Q: What does r²SCAN+rVV10 give for SrAu2SiSe4 [I222]?
A: The formation energy relative to the convex hull is 49 meV per atom, the cohesive energy (E_coh) is 3.92 eV/atom, the ρ_calc is 6.62 g/cm3 and the SOC-corrected formation energy is -0.761 eV/atom.